{"compound": "amorphous In-Ga-Zn oxide (In:Ga:Zn = 2:1:2)", "system": "Ga atom (bonded to 4 O; to 5 O without the defect; 2.36 Å from the defect) at an O vacancy (charge +2; the missing O was bonded to 2 In, 1 Ga and 1 Zn; nearest metals Zn at 2.0 Å, Ga at 2.4 Å, In at 2.4 Å, In at 2.4 Å and Zn at 3.2 Å)", "method": "DFT (r2SCAN)", "remark": "such values missed their lab check; a learned potential made the glass; includes a lasting rearrangement of the glass", "C_Q(⁷¹Ga) [MHz]": 22.3, "asymmetry parameter η of the electric field gradient tensor": 0.71}
{"compound": "the aqueous cleavage of the Si-O bond of Si(OH)3-OSiH3 (a cluster model of SiO2) by water", "system": "3 further explicit waters, in pure water, associative path", "method": "r²SCAN-D4/SMD//B3LYP-D4", "remark": "this method missed its lab check; in ωB97M-V/SMD it lies below a neighboring minimum, so is no barrier from that side", "Gibbs free energy of the first transition state (Si-O bond formation) relative to the separated reactants at 25 °C [kJ mol⁻¹]": 51.8, "relative Gibbs energy of TS2 (2 H transfers, 25 °C, separated reactants = 0) [kJ mol⁻¹]": 65.2, "TS3 free energy referenced to the free reactants (H transfer, 25 °C) [kJ mol⁻¹]": 67.9}
{"compound": "clean TiN(100) slab", "system": "surface Ti atom (bonded to 5 N, and to Cl of the adsorbate; level with the adsorbate-free surface's top heavy atom; one of 4 alike) beside intact adsorbed MoCl5, coverage 0.86 per nm²", "method": "PBEsol ΔSCF on r²SCAN+rVV10 geometries", "remark": "its lab check passed, but had no case like this; may be in another magnetic state", "ΔBE(Ti 2p3/2) vs. the substrate peak [eV]": 0.08}
{"compound": "amorphous SiO2 with 4.1 OH per nm²", "system": "reaction OH* + toluidine → C7H8N* + H2O (toluidine = p-toluidine), 1.45 nm² cell, gas at 10 Pa", "method": "transition-state theory on rev-vdW-DF2//r²SCAN+rVV10", "remark": "this method missed its lab check on sticking probabilities; one patch of a glass that a learned potential made; the slab has a lower form", "log10 of the site-normalized net reaction rate in s⁻¹ at 150 °C, with competing channels neglected": -8.9, "log10 of the site-normalized net reaction rate in s⁻¹ at 250 °C, with competing channels neglected": -7.6, "log10 of the site-normalized net reaction rate in s⁻¹ at 350 °C, with competing channels neglected": -6.7, "log10 of the site-normalized net reaction rate in s⁻¹ at 450 °C, with competing channels neglected": -6.1}
{"compound": "bare Ir(111)", "system": "surface Ir atom (bonded to 9 Ir, and to Ge of the adsorbate; 0.1 Å above the adsorbate-free surface's top heavy atom) beside reacted GeCl4 (split into Cl3Ge (on Ir) and Cl (on Ir)), coverage 0.98 per nm²", "method": "r²SCAN on r²SCAN+rVV10 geometries", "remark": "other products may be lower", "ground-state Bader charge of Ir [e]": -0.24, "final-state partial charge on Ir from Bader analysis, including the charge of the core hole [e]": -0.38}
{"compound": "C₂H₆ adsorbed on H-terminated 4H-SiC(0001), with one H on each top Si atom", "system": "coverage 1.02 per nm², intact", "method": "ωB97M-V//r²SCAN+rVV10", "remark": "not checked against measurements", "adsorption energy E_ads (negative = exothermic) [eV]": -0.19}
{"compound": "cubic AlIr", "space_group": "Pm3̄m", "system": "nitrogen in an interstitial position, most stable site without zero-point energy, N next to 4 Al and 2 Ir, N taken from NH3 with release of H2", "method": "DFT (r2SCAN)", "remark": "not checked against measurements; the real crystal is probably full of vacancies, unlike this ideal one", "E_sol (no ZPE) [eV]": 4.35}
{"compound": "CH₃C(CH)CH adsorbed on the Mo(321) surface", "method": "optB88-vdW//rev-vdW-DF2", "remark": "the same calculation in rev-vdW-DF2 missed its lab check", "energy of formation from CH₄(g) and H₂(g) [eV]": 2.10}
{"compound": "wurtzite Al₀.₆₇Sc₀.₃₃N with 16.7% La on the cation sublattice", "system": "(0001) film at -2% biaxial strain, one quasi-random Al24Sc16La8N48 cell", "method": "DFT (r2SCAN)", "remark": "not checked against measurements", "unit-cell edge length a [Å]": 3.354, "c-axis lattice parameter [Å]": 5.290}
{"compound": "AlCl adsorbed on the Cu(111) surface", "method": "r²SCAN+rVV10//rev-vdW-DF2", "remark": "the same calculation in rev-vdW-DF2 missed its lab check on binding energies", "harmonic ΔG_ads at 200 °C, 10 Pa [eV]": -1.49, "harmonic ΔG_ads at 300 °C, 10 Pa [eV]": -1.26, "harmonic ΔG_ads at 400 °C, 10 Pa [eV]": -1.03}
{"compound": "gas-phase reaction ZrF4(py) → ZrF4 + pyridine", "system": "py: pyridine", "method": "CCSD(T)//PBE0-D3(BJ)", "remark": "not checked against measurements", "bond-breaking enthalpy at 298 K [kJ mol⁻¹]": 106.6}
{"compound": "the reaction cyclo[C(CH2CH3)(SiH3)CHCHCHCH]* → cyclo[C(CH2CH3)(SiH2)CHCHCHCH]* + H* on Ru/Si-terminated CsCl-type RuSi(110)", "method": "r²SCAN+rVV10//rev-vdW-DF2", "remark": "not checked against measurements", "ΔE of reaction with adsorbates at infinite separation [eV]": -0.03}
{"compound": "reaction MoHF₃(g) + e⁻ → MoHF₂⁺(g) + F⁻(g) + e⁻", "method": "CCSD(T)//ωB97X-D3(BJ)", "remark": "not checked against measurements", "thermochemical threshold at 0 K [eV]": 10.83}
{"compound": "a-InGaZnO (In:Ga:Zn = 3:1:1)", "system": "In atom (bonded to 6 O; 2.55 Å from the defect) at an O vacancy holding two H (charge +2; as one H on metal and a hydroxyl; the missing O was bonded to 3 In; nearest metals In at 1.8 Å, In at 2.5 Å, In at 2.7 Å, Zn at 3.3 Å and In at 3.5 Å)", "method": "DFT (r2SCAN)", "remark": "not checked against measurements; a learned potential made the glass; without the cell's charged background, about 0.2 eV higher per unit of positive charge; with the core hole its sign may differ", "initial-state In 1s core-level binding energy shift relative to the In average in the defect-free film [eV]": -0.17, "In 1s BE shift (initial state only, same atom, defective minus pristine) [eV]": 0.12}
{"compound": "O vacancy near the amorphous Al₂O₃/amorphous In₃GaZn₂O₈ interface", "system": "0.4 Å into the amorphous Al2O3 from interface 1, at a site bonded to 3 Al", "method": "TASK", "remark": "one site in one model; one charge is only metastable; the same calculation in HSE06 missed its lab check", "+1/0 CTL referenced to the VBM of amorphous In₃GaZn₂O₈ [eV]": 2.08}
{"compound": "monoclinic HfO2(010) between TiN(001) electrodes with 7.5 more O per nm²", "system": "Hf atom (bonded to 8 O at 2.08 to 2.38 Å; 3.2 Å into the monoclinic HfO2(010) from the electrode's outer plane) in a stack", "method": "DFT (r2SCAN)", "remark": "one small model of the interface", "ground-state Bader charge of Hf [e]": 2.75, "change in the atom's electron count on creating its core hole, for bands within about 1 eV of the Fermi level": 0.29}